AlGa in P4/mmm
functional: PET-OMat-S (machine-learned potential)
remark: doubtful: the cell and its end members may not have kept one structure
ΔE_mix vs. Fm-3m Al and Fm-3m Ga: 27.17 meV/atom

Al7Ga in Fm-3m
functional: rVV10
remark: doubtful: it includes the strain energy of another functional's geometry
ΔE_mix vs. Fm-3m Al and Fm-3m Ga: 22.28 meV/atom